| Crystal | Symmetry | Case | Method | Remark | Result |
|---|---|---|---|---|---|
| β-Si3N4(0001) terminated with 6.0 OH and 6.0 NH per nm², at an adsorbed HF coverage of 4.0 per nm² | - | 1.50 nm² supercell | HSE06//r2SCAN+rVV10 | a rebuilt layer, which a real surface needn't reach; the starting surface has a lower form | highest occupied level of the slab's upper half (relative to vacuum) -6.67 eV; lowest unoccupied level of the slab's upper half (relative to vacuum) -1.00 eV |
| clean Cu2O(111) surface | - | Cl atom (in ClH2Si; bonded to Si, and to Cu of the surface) of reacted SiH2Cl2 (split into ClH2Si (on Cu and O) and Cl (on Cu)), adsorbed at an areal density of 0.81/nm² | HSE06 ΔSCF on r2SCAN+rVV10 geometries | its lab check passed, but had no case like this; another termination may be more stable; the surface is metastable, as it has a lower form; includes a rearrangement of the slab; other products may be lower | core-level Cl 2p3/2 binding energy (from the vacuum level of the adsorbate-free surface, calibrated to one measured line) 205.38 eV |
| cubic MgO | No. 225 | Na–Ga complex (Na_Mg–Ga_Mg), most stable geometry for each charge state | hybrid DFT (HSE06) | not checked against measurements | lowest principal value of the elastic dipole (positive if it expands the crystal) (charge 0) 2.6 eV; middle principal value of the elastic dipole (positive if it expands the crystal) (charge 0) 3.9 eV; highest principal value of the elastic dipole (positive if it expands the crystal) (charge 0) 4.0 eV |
| substitutional Pt on the Si site with added H near the Si3N4/Si(001) interface | - | depth in Si = 3.9 Å, relative to interface 1 | DFT (r2SCAN) | one site in one model; this method missed its lab check | Pt-H bond length (charge state -1) 1.627 Å; harmonic Pt-H stretch wavenumber (charge state -1) 1916 cm-1; anharmonic Pt-H stretch wavenumber (charge state -1) 1813 cm-1; harmonic Pt-D stretch wavenumber (charge state -1) 1359 cm-1; anharmonic Pt-D stretch wavenumber (charge state -1) 1307 cm-1 |
| cubic InAs | No. 216 | fully relaxed (001)[100] shear deformation | DFT (r2SCAN) | - | strain energy (at 1.4% shear strain) 0.7 meV/atom; strain energy (at 3.5% shear strain) 4.1 meV/atom; strain energy (at 7% shear strain) 16.7 meV/atom; strain energy (at 10.5% shear strain) 37.5 meV/atom; strain energy (at 14% shear strain) 66.2 meV/atom; strain energy (at 17.5% shear strain) 103.0 meV/atom |
| WC | P-6m2 | S migration by the interstitial mechanism, at rest S takes a site of C and pushes that atom out, in the slowest direction, along [001] | r2SCAN + harmonic transition-state theory | not checked against measurements; the small cell strains the saddle, raising its energy; a lower path may have been missed; most of the impurity would be trapped at vacancies, so a measured diffusivity would be lower | log10 of the diffusivity in m²/s (100 °C) -76.0; log10 of the diffusivity in m²/s (400 °C) -45.3; log10 of the diffusivity in m²/s (800 °C) -31.1; activation energy of diffusion (Arrhenius slope at 400 °C) 5.10 eV; log10 of the diffusion prefactor D0 in m²/s (400 °C) -7.2 |
| NH2/H-terminated AlN(10-10) (one NH2 on each surface Al, one H on each surface N) | - | band of the symmetric N-H stretch of weakly hydrogen-bonded NH2 bonded to Al (2 modes per cell) at the reacting site before the step N-H* + SiMe3(NMe2) → N-SiMe3* + HNMe2, 0.9 nm² surface cell | r2SCAN+rVV10 | not checked against measurements | infrared intensity (per cell, field normal to the surface) 0.3 km/mol |
| α-cristobalite SiO2(101) surface with 4.9 single silanol groups per nm² | - | Hf atom (in C7H14HfN3; bonded to 3 N and 5 C, and to O of the surface) of the adsorbed product of the step O-Hf(C5H5)(NMe2)2* + N2H4 → O-Hf(C5H5)(NMe2)(NHNH2)* + HNMe2 (earlier: HfCp(NMe2)3 binds at O-H and loses NMe2 as HNMe2), adsorbed at an areal density of 0.61/nm² | HSE06 ΔSCF on r2SCAN+rVV10 geometries | its lab check passed, but had no case like this; its calibration, in a metal, may not carry over; the product may have lower forms; less sure for a transition metal in a compound | core-level Hf 4f7/2 binding energy (from the vacuum level of the adsorbate-free surface, calibrated to one measured line) 21.61 eV |